First-principles data

- Si(110) surface with each topmost Si atom capped by one hydrogen atom, Si3H8 adsorbed, 1.25 nm² cell, gas at 10 Pa: transition-state theory on r²SCAN+rVV10 (remark: not checked against measurements) log10 of the equilibrium fractional coverage of the molecular (non-dissociated) precursor state at 250 °C, ignoring its reactions -9.8
- clean Mo(110) surface, MoF6 adsorbed on a full inhibitor layer of bis(dimethylamino)dimethylsilane (bound by SiMe2(NMe2)2 → SiC6H17N2* + ½ H2; 2.0 per nm²), 1.54 nm² cell, gas at 10 Pa: transition-state theory on rev-vdW-DF2//r²SCAN+rVV10 (remark: not checked against measurements; the adsorbed precursor is ionized, so this holds only at about one per cell; with estimated vibrations) log10 of the equilibrium fractional coverage of the molecular (non-dissociated) precursor state at 400 °C, ignoring its reactions 0.0
- amorphous HfO2 with 6.7 OH per nm², HfCl4 adsorbed on a full inhibitor layer of butyltrihydroxysilane (bound by Si(nBu)(OH)3 + OH* → SiC4H11O3* + H2O; 4.2 per nm²), 1.19 nm² cell, gas at 10 Pa: transition-state theory on HSE06-D3(BJ)//r²SCAN+rVV10 (remark: not checked against measurements; one patch of a glass that a learned potential made; the reference layer relaxed to a lower form; with estimated vibrations) log10 of the equilibrium fractional coverage of the molecular (non-dissociated) precursor state at 250 °C, ignoring its reactions -7.3
- amorphous Si3N4 with 4.3 NH2 and 4.3 NH per nm², carrying the product of N-H* + MoO2(acac)2 → N-MoO2(acac)* + Hacac, H2 adsorbed, 2.33 nm² cell, gas at 10 Pa: transition-state theory on optB88-vdW//r²SCAN+rVV10 (remark: not checked against measurements; one patch of a glass that a learned potential made; the precursor's own reaction is doubtful; the reference surface relaxed to a lower form; the slab has a lower form) log10 of the equilibrium fractional coverage of the molecular (non-dissociated) precursor state at 250 °C, ignoring its reactions -7.3
- amorphous MoO3 with 4.1 OH per nm² (a model of molybdenum's native oxide), carrying the product of O-H* + Ru(acac)2(CO)2 → O-Ru(acac)(CO)2* + Hacac, H2 adsorbed, 1.46 nm² cell, gas at 10 Pa: transition-state theory on r²SCAN+rVV10 (remark: not checked against measurements; one patch of a glass that a learned potential made; the precursor's own reaction is doubtful) log10 of the equilibrium fractional coverage of the molecular (non-dissociated) precursor state at 250 °C, ignoring its reactions -7.7
- methylated amorphous SiO2 (a model of SiOCH), with 2.8 Si-CH3 and 1.4 OH per nm², Si(NCO)4 adsorbed on a full inhibitor layer of (dimethylamino)trimethylsilane (bound by SiMe3(NMe2) + H* → SiC3H9* + C2H7N; 0.7 per nm²), 1.45 nm² cell, gas at 10 Pa: transition-state theory on ωB97M-V//r²SCAN+rVV10 (remark: not checked against measurements; one patch of a glass that a learned potential made; the slab may have a lower form; with estimated vibrations) log10 of the equilibrium fractional coverage of the molecular (non-dissociated) precursor state at 250 °C, ignoring its reactions -6.8
- wurtzite CoO(0001) with 5.7 bridging OH per nm² (a model of cobalt's native oxide), carrying the product of Ru(dmbd)(CO)3 → Ru(dmbd)(CO)2* + CO, H2 adsorbed, 1.40 nm² cell, gas at 10 Pa: transition-state theory on optB88-vdW//r²SCAN+rVV10 (remark: not checked against measurements; this method nearly closes the oxide's gap) log10 of the equilibrium fractional coverage of the molecular (non-dissociated) precursor state at 250 °C, ignoring its reactions -7.7
- bare Ru(0001), tricarbonyl(trimethylenemethane)ruthenium adsorbed on a full inhibitor layer of diethyl disulfide (bound by Et2S2 → 2 C2H5S*; 2.5 per nm²), less one molecule per cell,, 1.57 nm² cell, gas at 10 Pa: transition-state theory on optB88-vdW//r²SCAN+rVV10 (remark: not checked against measurements; with estimated vibrations) log10 of the equilibrium fractional coverage of the molecular (non-dissociated) precursor state at 250 °C, ignoring its reactions -0.4
- clean W(110) surface, bis(acetylacetonato)dioxomolybdenum adsorbed on a full inhibitor layer of acetylacetone (enol) (bound by Hacac → C5H7O2* + ½ H2; 2.7 per nm²), 1.48 nm² cell, gas at 10 Pa: transition-state theory on optB88-vdW//r²SCAN+rVV10 (remark: not checked against measurements; with estimated vibrations) log10 of the equilibrium fractional coverage of the molecular (non-dissociated) precursor state at 250 °C, ignoring its reactions -5.3
- clean Ta(110) surface, tetrakis(dimethylamido)hafnium adsorbed, 1.23 nm² cell, gas at 10 Pa: transition-state theory on rev-vdW-DF2//r²SCAN+rVV10 (remark: this method missed its lab check on desorption) log10 of the equilibrium fractional coverage of the molecular (non-dissociated) precursor state at 250 °C, ignoring its reactions 0.0
- bare TiN(100) slab, SiH3(NSi2H6) adsorbed on a full inhibitor layer of butanethiol (bound by BuSH → C4H9S* + ½ H2; 5.6 per nm²), 1.78 nm² cell, gas at 10 Pa: transition-state theory on optB88-vdW//r²SCAN+rVV10 (remark: not checked against measurements; the reference layer relaxed to a lower form; with estimated vibrations) log10 of the equilibrium fractional coverage of the molecular (non-dissociated) precursor state at 250 °C, ignoring its reactions -8.4
- Cu2O(100) with 5.6 bridging OH per nm² (a model of copper's native oxide), carrying the product of O-H* + MoF6 → O-MoF5* + HF, H2 adsorbed, 1.43 nm² cell, gas at 10 Pa: transition-state theory on r²SCAN+rVV10 (remark: not checked against measurements; the precursor's own reaction is doubtful) log10 of the equilibrium fractional coverage of the molecular (non-dissociated) precursor state at 250 °C, ignoring its reactions -7.6
- amorphous WO3 with 4.1 OH/nm² (model of the native oxide on W), bis(ethylcyclopentadienyl)ruthenium adsorbed on a full inhibitor layer of 3-hexyne (bound by hexyne + H* → C6H11*; 2.7 per nm²), less one molecule per cell,, 1.46 nm² cell, gas at 10 Pa: transition-state theory on rev-vdW-DF2//r²SCAN+rVV10 (remark: not checked against measurements; one patch of a glass that a learned potential made; with estimated vibrations) log10 of the equilibrium fractional coverage of the molecular (non-dissociated) precursor state at 250 °C, ignoring its reactions -7.0
- W-terminated WC(0001), bare, tricarbonyl(trimethylenemethane)ruthenium adsorbed on a full inhibitor layer of aniline (bound by aniline → C6H6N* + ½ H2; 3.4 per nm²), less one molecule per cell,, 0.88 nm² cell, gas at 10 Pa: transition-state theory on r²SCAN+rVV10 (remark: not checked against measurements; the layer has a lower form; with estimated vibrations) log10 of the equilibrium fractional coverage of the molecular (non-dissociated) precursor state at 250 °C, ignoring its reactions 0.0
- hydroxylated hexagonal La2O3(0001), with 10.0 OH per nm², bis(ethylcyclopentadienyl)ruthenium adsorbed on a full inhibitor layer of butanethiol (bound by BuSH + OH* → C4H9S* + H2O; 5.8 per nm²), less one molecule per cell,, 1.20 nm² cell, gas at 10 Pa: transition-state theory on optB88-vdW//r²SCAN+rVV10 (remark: not checked against measurements; the slab has a lower form; the surface has many forms, and lower ones may exist; with estimated vibrations) log10 of the equilibrium fractional coverage of the molecular (non-dissociated) precursor state at 250 °C, ignoring its reactions -4.8
- bare TiC(100), bis(ethylcyclopentadienyl)ruthenium adsorbed, 1.21 nm² cell, gas at 10 Pa: transition-state theory on r²SCAN+rVV10 (remark: not checked against measurements) log10 of the equilibrium fractional coverage of the molecular (non-dissociated) precursor state at 250 °C, ignoring its reactions -5.0